DFT results

## Zr4NiPd3Bi4 in Fmm2
rev-vdW-DF2 results
density of states within about 0.4 eV of the Fermi level: 0.765 states/eV per atom

## Ti₃Zr₃Ge₂P in #189, substitutional molybdenum on the titanium site (MoTi), 1 of 9 replaced
hybrid DFT (HSE06) results
remark: doubtful: it includes the strain energy of another functional's geometry
substitution energy: 1.0 eV

## TlCO₂H in #52, (001)-oriented surface, 5.8 Å thick film
HISS+SOC results
electron affinity: 3.3 eV

## Ca2MgWO6 in P21/c, (010) surface, 5.6 Å film
GAM results
remark: doubtful: it includes the strain energy of another functional's geometry
surface energy: 1.0 J/m²